Simulation summary

| Crystal | Space group | Method | Bandgap difference (lowest direct − fundamental, DD-r2SCANH) [eV] |
|---|---|---|---|
| Cu5In2Al3O10 | P-1 | DD-r²SCANH with spin-orbit coupling | 0.12 |
| CaTiB2O6 | R-3 | DD-r²SCANH | 0.00 |